First-principles data

| Crystal | Symmetry | Functional | Enthalpy of formation [eV atom⁻¹] |
|---|---|---|---|
| La2BrCl2 | R3m | HSEsol | -1.9 |
| CuSnVS$_{4}$ (copper tin vanadium sulfide) | Imma | r2SCAN meta-GGA | -0.8 |